Calculated properties

HfO$_{2}$/SiO$_{2}$ on (001) Si$_{0.5}$Ge$_{0.5}$ coherently strained to silicon, O atom (bonded to 1 Si at 1.64 Å and 1 Hf at 1.96 Å with an angle of 127°; 2.0 Å into the amorphous SiO2 from the SiO2/HfO2 interface nearest the channel's upper face) in a stack by PBEsol ΔSCF on HSE06 geometries (remark: atoms' shifts narrowly missed their lab check; one small model of the interface; the alloy is an ordered stand-in; a final state kept from drawing electrons into an empty level) => core-level O 1s binding-energy shift (relative to the mean line inside the amorphous SiO2 on the channel's upper face) -0.70 eV, initial-state part of the O 1s shift (relative to the mean line inside the amorphous SiO2 on the channel's upper face) -0.15 eV, final-state (screening) part of the O 1s shift (relative to the mean line inside the amorphous SiO2 on the channel's upper face) -0.55 eV
gaseous BuPO3H2, name: butylphosphonic acid by binary-encounter-Bethe (BEB) theory on G0W0 levels//ωB97X-D3(BJ) (remark: not checked against measurements) => total electron-impact ionization cross section at 100 eV 19.2 Å², total electron-impact ionization cross section at 200 eV 15.7 Å², total electron-impact ionization cross section at 500 eV 9.44 Å², total electron-impact ionization cross section at 1000 eV 5.77 Å²
ligand-exchange pathway from RuOF$_{4}$ + GeH$_{4}$ to RuH(O)F$_{3}$ + GeH$_{3}$F in the gas phase by CCSD(T)//ωB97X-D3(BJ) (remark: not checked against measurements; a species has a lower, rearranged form) => reaction enthalpy at 298 K -93.6 kJ/mol
gaseous Ta(NMe2)4, name: tetrakis(dimethylamido)tantalum by G0W0@ωB97X-D3(BJ)//ωB97X-D3(BJ) (remark: not checked against measurements) => binding energy of occupied level 7 (counted from the highest, with levels of like energy grouped) 12.7 eV, binding energy of occupied level 8 (counted from the highest, with levels of like energy grouped) 13.5 eV, binding energy of occupied level 9 (counted from the highest, with levels of like energy grouped) 14.6 eV, binding energy of occupied level 10 (counted from the highest, with levels of like energy grouped) 15.0 eV, binding energy of occupied level 11 (counted from the highest, with levels of like energy grouped) 15.0 eV, binding energy of occupied level 12 (counted from the highest, with levels of like energy grouped) 15.2 eV
SiH$_{3}$N(CH$_{3}$)$_{2}$* → SiH$_{2}$N(CH$_{3}$)$_{2}$* + H* on the Ni-terminated (100) surface of δ-Ni$_{2}$Si (b < a < c setting) with 2.9 PF$_{3}$/nm² preadsorbed, 1.05 nm² surface supercell by harmonic transition-state theory on optB88-vdW//rev-vdW-DF2 (remark: the same calculation in rev-vdW-DF2 missed its lab check on clean surfaces' barriers; the layer rearranges into a higher form than its reference, and a lower one may exist; may be too fast, as any rise to the separated fragments isn't counted) => log10 of the reaction probability per collision from the gas (300 °C, if the layer doesn't block it) 0.0
Ge diffusion along the Rh(111)/Ti-terminated TiN(111) coincidence interface, 16:13 surface unit cells, twist angle 13.9°, in-plane strain in TiN of -0.4% and -0.4% by DFT (PBEsol) (remark: the same calculation in r2SCAN missed its lab check; an idealized interface; metastable, as the host can rebuild around the defect) => migration barrier of the pair of substitutional Ge and a vacancy on Rh sites (along [-101]) 1.74 eV, migration barrier of the pair of substitutional Ge and a vacancy on Rh sites (along [1-21]) 1.74 eV
monoclinic HfO$_{2}$, Sr$_\text{Hf}$-S$_\text{O}$ complex, charge +1, spin 1/2, on the O site with 3 Hf at a mean 2.08 Å, about C1 symmetry, nucleus: Hf with 6 O at 2.02 to 2.21 Å and 1 S at 2.49 Å, 2.49 Å from the atom with the most spin by r2SCAN on HSE06 geometries (remark: this charge is never the stable one) => net spin on the atom (in its Voronoi cell) 0.001 electrons
F-covered Ge(110) with one adatom bound to each topmost Ge, etch step (*Ge)(*GeF)2GeF + H2O(g) → (*Ge)(*GeF)GeF(OH) + *GeHF (H2O breaking the Ge-Ge chain bond), 1.36 nm² supercell by r2SCAN+rVV10 (remark: not checked against measurements) => adsorption energy before reaction (negative if bound) -0.63 eV, reaction energy (from the separated reactants to the product) 0.30 eV
a-GaZnO (Ga:Zn = 1:1), Ga atom (neighbours O at 1.81, 1.82, 1.83 and 1.88 Å; nearest metal Zn at 3.12 Å; 2.46 Å from the defect) at interstitial H (charge +1; as a hydroxyl; nearest metals Zn at 2.5 Å, Ga at 2.5 Å, Ga at 2.5 Å, Ga at 2.6 Å and Zn at 2.8 Å) by LAK ΔSCF on r2SCAN geometries (remark: not checked against measurements; a learned potential made the glass; includes a lasting rearrangement of the glass; without the cell's charged background, about 0.2 eV higher per unit of positive charge) => core-level Ga 2p binding-energy shift (relative to its element's mean in the defect-free film) 0.30 eV
AsH$_{3}$ on unpassivated, bare Al(111), non-dissociative adsorption, θ = 0.91 nm⁻² by vdW-DF2 (remark: the same calculation in r2SCAN+rVV10 missed its lab check) => adsorption energy (negative if bound) -0.18 eV
a-InGaO (In:Ga = 1:2), H atom (neighbours Ga at 1.58 Å (which has 3 O), Ga at 1.89 Å (4 O), In at 2.42 Å (4 O); nearest O at 2.51 and 2.63 Å) at an O vacancy holding one H (charge 0; as H on metal; the missing O was bonded to 1 In and 3 Ga; nearest metals Ga at 1.4 Å, Ga at 2.2 Å, In at 2.3 Å, Ga at 2.7 Å and Ga at 3.3 Å) by HSE06 on r2SCAN geometries (remark: a learned potential made the glass; it may ionize in a larger cell; this form is never the stable one in HSE06) => net s spin on the atom (in its PAW sphere) 0.002 electrons
OH⁻-induced Si–Si cleavage of Si(SiH$_{3}$)(OH)$_{2}$-SiH$_{3}$ in water (cluster model for Si), 2 additional explicit water molecules, 1 M etchant, associative mechanism by ωB97M-V/C-PCM//B3LYP-D4 (remark: this method missed its lab check) => Gibbs energy of the product complex relative to the separated reactants (25 °C) -137.1 kJ/mol
TiBr$_{4}$* → TiBr$_{3}$* + Br* on the Al-terminated Al$_{3}$Ti(110) surface with 3.6 CH$_{3}$CH(CH$_{2}$)CH$_{3}$/nm² preadsorbed, 1.4 nm² surface supercell by RPBE//rev-vdW-DF2 (remark: the layer rearranges into a higher form than its reference, and a lower one may exist; it binds differently on the clean surface; the clean surface's value is doubtful) => energy of the transition state less that on the clean surface, both relative to the gas 4.23 eV
non-polar orthorhombic HfO$_{2}$ (space group Pbcn) co-doped with 6.25 cat.% Sr and 12.5 cat.% Ta, σ = 0, single SQS configuration, Hf$_{26}$Ta$_{4}$Sr$_{2}$O$_{64}$ by HSE06 on r2SCAN+rVV10 geometries (remark: not checked against measurements) => computed band gap (counting any defect levels) 5.30 eV
Si–O bond cleavage in Si(OSiH$_{3}$)F$_{2}$-OSiH$_{3}$ (a cluster model of SiO$_{2}$) by HF$_{2}$⁻ in aqueous solution, 4 additional explicit water molecules, 1 M etchant, associative mechanism by LC-ωPBE-D3(BJ)/SMD//B3LYP-D4 (remark: this method missed its lab check) => Gibbs energy of the reactant complex relative to the separated reactants (25 °C) 31.9 kJ/mol, Gibbs energy of the first intermediate relative to the separated reactants (adduct, 25 °C) 4.9 kJ/mol, Gibbs energy of the second transition state relative to the separated reactants (Si-F forms and H transfer, 25 °C) 30.9 kJ/mol, Gibbs energy of the second intermediate relative to the separated reactants (adduct, 25 °C) 2.4 kJ/mol, Gibbs energy of the third intermediate relative to the separated reactants (adduct, 25 °C) -2.2 kJ/mol, Gibbs energy of the fourth transition state relative to the separated reactants (Si-O breaks, 25 °C) 20.3 kJ/mol
wurtzite ZnO with indium substituted on 8.33% of cation sites and a compensating cation-vacancy concentration of 4.17% of cation sites, σ = 0, single SQS configuration, Zn$_{42}$In$_{4}$O$_{48}$ by DFT (PBEsol) (remark: not checked against measurements; the gap is narrow, which makes responses unsure) => electromechanical coupling kt² 22.3 %